Simulation summary

- Cd4Se3S [Pmn21], Co_i: the study of a defect in HSE06 (with r²SCAN's lattice and size correction) distance of the deepest charge transition level from the closer band edge, calculated with HSE06 0.80 eV
- Ba3Er2O5Te [P4/mmm], La_Ba: a hydrogen-like model (on r²SCAN's band mass) (remark: a hydrogen-like estimate; 4f levels left out) distance of the deepest charge transition level from the closer band edge, calculated with HSE06 0.00 eV, HSE06 donor transition level of the dopant below the conduction-band minimum 0.00 eV
- BaSr3Ti4O12 [I4mm], Ti_Sr: the study of a defect in HSE06 (with r²SCAN's lattice and size correction) distance of the deepest charge transition level from the closer band edge, calculated with HSE06 0.68 eV
- SrIn2Te2Se2 [Cccm], Hf on Sr's site: the study of a defect in HSE06 (with r²SCAN+rVV10's lattice and size correction) distance of the deepest charge transition level from the closer band edge, calculated with HSE06 0.94 eV
- cubic Mg3N2, vanadium incorporated on the Mg sublattice: the study of a defect in HSE06 (with r²SCAN's lattice and size correction) distance of the deepest charge transition level from the closer band edge, calculated with HSE06 1.15 eV
- In2SnO5 [Pnma], Ta on Sn's site: a hydrogen-like model (on r²SCAN's band mass) (remark: a hydrogen-like estimate) distance of the deepest charge transition level from the closer band edge, calculated with HSE06 0.01 eV, HSE06 tantalum donor ionization energy 0.01 eV
- Mg6Se5S [C2/m], Sb_Mg: the study of a defect in HSE06 (with r²SCAN's lattice and size correction) distance of the deepest charge transition level from the closer band edge, calculated with HSE06 0.22 eV
- rock-salt SrSe [Fm-3m], Br_Se: a hydrogen-like model (on r²SCAN+rVV10's band mass) (remark: a hydrogen-like estimate) distance of the deepest charge transition level from the closer band edge, calculated with HSE06 0.05 eV, HSE06 donor transition level of the dopant below the conduction-band minimum 0.05 eV
- CdZn2S3 [Cc], Br_S: a hydrogen-like model (on r²SCAN's band mass) (remark: a hydrogen-like estimate) distance of the deepest charge transition level from the closer band edge, calculated with HSE06 0.03 eV, HSE06 bromine donor ionization energy 0.03 eV
- In4GeSe4 [Pa-3], Co_i: the study of a defect in HSE06 (with r²SCAN's lattice and size correction) distance of the deepest charge transition level from the closer band edge, calculated with HSE06 0.60 eV
- LaScSe3 [Pnma], Zr_Sc: a hydrogen-like model (on r²SCAN's band mass) (remark: a hydrogen-like estimate) distance of the deepest charge transition level from the closer band edge, calculated with HSE06 0.01 eV, HSE06 zirconium donor ionization energy 0.01 eV
- Zn2SiO4-III, Sb_Zn: the study of a defect in HSE06 (with r²SCAN's lattice and size correction) distance of the deepest charge transition level from the closer band edge, calculated with HSE06 1.09 eV
- Ca3MgS4 [P4/mmm], Cl_S: a hydrogen-like model (on r²SCAN+rVV10's band mass) (remark: a hydrogen-like estimate) distance of the deepest charge transition level from the closer band edge, calculated with HSE06 0.01 eV, HSE06 donor transition level of the dopant below the conduction-band minimum 0.01 eV
- Hg3(BO3)(PO4) [Pna21], F on O's site: a hydrogen-like model (on r²SCAN's band mass) (remark: a hydrogen-like estimate) distance of the deepest charge transition level from the closer band edge, calculated with HSE06 0.03 eV, HSE06 donor transition level of the dopant below the conduction-band minimum 0.03 eV
- LiBS2 [I-42d], Cl on S's site: the study of a defect in HSE06 (with r²SCAN+rVV10's lattice and size correction) distance of the deepest charge transition level from the closer band edge, calculated with HSE06 0.82 eV, HSE06 donor transition level of the dopant below the conduction-band minimum 0.82 eV
- MgCd7O8 [P3m1], Ga on Cd's site: a hydrogen-like model (on r²SCAN's band mass) (remark: a hydrogen-like estimate) distance of the deepest charge transition level from the closer band edge, calculated with HSE06 0.02 eV, HSE06 gallium donor ionization energy 0.02 eV
- V2O5 [Pnma], Zn_i: the study of a defect in HSE06 (with r²SCAN+rVV10's lattice and size correction) distance of the deepest charge transition level from the closer band edge, calculated with HSE06 1.23 eV
- alpha-AgVO3 [C2/c], Mo_V: the study of a defect in HSE06 (on r²SCAN's structures) distance of the deepest charge transition level from the closer band edge, calculated with HSE06 0.73 eV, HSE06 donor transition level of the dopant below the conduction-band minimum 0.73 eV
- smirnite (Bi2O2(TeO3)), Mo_Bi: the study of a defect in HSE06 (with r²SCAN+rVV10's lattice and size correction) distance of the deepest charge transition level from the closer band edge, calculated with HSE06 1.31 eV
- wolframite-type MgMoO4 [P2/c], F on O's site: the study of a defect in HSE06 (with r²SCAN's lattice and size correction) distance of the deepest charge transition level from the closer band edge, calculated with HSE06 0.79 eV, HSE06 fluorine donor ionization energy 0.79 eV
- monoclinic Sr2ZnWO6, Sr_i: the study of a defect in HSE06 (with r²SCAN's lattice and size correction) distance of the deepest charge transition level from the closer band edge, calculated with HSE06 0.85 eV
- WO3 [P21/c], C_i: the study of a defect in HSE06 (with r²SCAN's lattice and size correction) distance of the deepest charge transition level from the closer band edge, calculated with HSE06 0.64 eV
- CaFe2O4-type SrIn2O4, Zr_In: a hydrogen-like model (on r²SCAN's band mass) (remark: a hydrogen-like estimate) distance of the deepest charge transition level from the closer band edge, calculated with HSE06 0.02 eV, HSE06 zirconium donor ionization energy 0.02 eV
- Si, As_Si: a hydrogen-like model (on r²SCAN's band mass) (remark: a hydrogen-like estimate) distance of the deepest charge transition level from the closer band edge, calculated with HSE06 0.03 eV, HSE06 arsenic donor ionization energy 0.03 eV